Simulation summary

1. Be2Zn3CdSe2Te4 [C2], -1% uniaxial strain along [100]: r2SCAN (remark: without LO-TO splitting) highest zone-center phonon 460 cm⁻¹
2. triclinic AgGaCl3Br [P1]: PBEsol formation energy -0.9 eV per atom
3. orthorhombic Ta2NbWRu2 [Cmmm], under uniaxial strain of -1.5% in the [001] direction: HSE06 calculated band gap 0.0 eV
4. orthorhombic La2Co4Bi3As [Amm2]: r2SCAN density of states within about 0.2 eV of the Fermi level 0.329 states/eV per atom, spin polarisation near the Fermi level 49.08 %, largest spin moment on one atom 1.540 μB
5. orthorhombic RhPtZnGa [Pmmm]: r2SCAN+D3(BJ)-ATM formation energy -0.7 eV per atom
6. monoclinic AuAsTe4 [C2/m], under uniaxial strain of +1.5% in the [100] direction: PBEsol lowest optical phonon at the zone centre (negative if imaginary) 45.26 cm⁻¹
7. AuNO2F6 [P2/m], at 1 GPa: HSE06+D3(BJ) calculated band gap 4.3 eV
8. orthorhombic PdCd2Ga [Fmmm], lattice parameters set to PdAu2Ga values: r2SCAN mean distance to the nearest neighbour 2.708 Å, mean distance from the Cd site to its first shell of neighbours 2.881 Å
9. monoclinic Ba3Sr3P3ICl2 [Cm], (001) biaxial strain, ε∥ = -3.6%, ε⊥ = 0: PET-OMat-S (machine-learned potential) energy relative to the unstrained cell 21.49 meV/atom, mean in-plane stress, positive in tension -2.893 GPa
10. RbPtO6I [P312], +0.8% biaxial strain in the (11-20) plane: PBEsol energy relative to the unstrained cell 0.599 meV/atom, mean in-plane stress, positive in tension 0.721 GPa
11. trigonal MoVS2Se2 [P3m1], 3 GPa: r2SCAN magnetic moment 0.2 μB per atom
12. trigonal ordered Si0.5Ge0.5 [P3m1]: PBEsol lowest optical phonon at the zone centre (negative if imaginary) 63.98 cm⁻¹
13. orthorhombic CuIr3 [Cmmm], under uniaxial strain of -2.4% in the [100] direction: r2SCAN volume 14 Å³ per atom
14. tetragonal ZnBeSe2 [I-42d], sheared by +4.5% between the [110] and [001] axes: PBEsol lowest optical phonon at the zone centre (negative if imaginary) 84.68 cm⁻¹, mean electronic relative permittivity 6.748, long-wavelength refractive index (mean over directions) 2.598
15. tetragonal In2Au4PBi [I4/mmm]: HSE06 (remark: doubtful: it relaxed to a cell whose proportions differ from the given one's by over 8%) volume 22 Å³ per atom
16. orthorhombic Mg2Pd2Al [Immm]: HSE06 lowest optical phonon at the zone centre (negative if imaginary) 74.02 cm⁻¹
17. rhombohedral HgAsP [R3m]: PBEsol (remark: doubtful) lattice constant c 21.49 Å
18. orthorhombic TaW2Ti [Imm2]: EAM (force field) volume 17 Å³ per atom
19. trigonal MgZn2As2 [P-3m1]: SevenNet-l3i5 (machine-learned potential) lowest optical phonon at the zone centre (negative if imaginary) 47.36 cm⁻¹
20. ScHgZnAl [F-43m]: r2SCAN density 7.740 g/cm³, mean distance to the nearest neighbour 2.866 Å, lattice constant a 6.619 Å, mean distance from the Hg site to its 8 nearest neighbours 2.866 Å
21. rhombohedral Ti2InS [R3m]: r2SCAN+SOC volume 18 Å³ per atom
22. tetragonal ordered TaTiGe0.5Si0.5 [P4mm], sheared by +1.5% between the [110] and [001] axes: r2SCAN mean distance to the nearest neighbour 2.608 Å, shortest distance from Si to its first shell of neighbours 2.601 Å, longest distance from Si to its first shell of neighbours 2.659 Å
23. LiMgPtBi [F-43m]: PBEsol bulk modulus 82 GPa
24. orthorhombic ZrTiPdPtSi2 [I212121]: r2SCAN+D3(BJ) (remark: doubtful) electron effective mass 1.27 electron masses
25. KGaC [P63/mmc]: SevenNet-l3i5 (machine-learned potential) volume 18 Å³ per atom
26. trigonal Ag2CuAl3 [P3m1]: r2SCAN resistivity from phonons at 300 K (in the basal plane) 7.196 μΩ cm, resistivity from phonons at 300 K (along c) 7.892 μΩ cm, electron-phonon coupling constant λ 0.322, electrons' mean free path at 300 K 16.80 nm
27. tetragonal YGaAl2N4 [P-42m]: PBEsol electron effective mass 0.23 electron masses
28. TaMoAs2 [Imm2]: r2SCAN formation energy -0.4 eV per atom
29. tetragonal Pb2Fe2OS2F2 [I4/mmm]: optB88-vdW (remark: doubtful: it includes the strain energy of another functional's geometry) formation energy -1.4 eV per atom
30. Sn7Ge6Pb3 [Pm]: LDA formation energy 0.1 eV per atom
31. rhombohedral ordered Mg0.25Cd0.75S0.5Se0.5 [R3m]: CAM-B3LYP+SOC calculated smallest direct gap 4.201 eV
32. Cs3RbS2 [P-4m2]: PBEsol hole mass (harmonic mean over directions) 1.928 m_e, shear modulus (Hill average) 6.54 GPa, Young's modulus (Hill average) 17.29 GPa, elastic constant C11 24.43 GPa, elastic constant C12 13.99 GPa